HSE predicts that a Si monovacancy in the vicinity of the Si₀.₇₅Ge₀.₂₅(110)/SiO₂ interface with Si₀.₇₅Ge₀.₂₅ biaxially strained to the Si lattice parameter (8.5 Å into the Si0.75Ge0.25 from interface 2, at a site bonded to 1 Ge + 3 Si) (remark: one site in one model; shallow levels aren't counted; a nearby site is lower; a lower state of another sort isn't counted) has a charge state with minimum formation energy at the Si₀.₇₅Ge₀.₂₅ VBM of 0.00 e and a lowest-energy charge state with the Fermi level at the Si₀.₇₅Ge₀.₂₅ CBM of -2 e.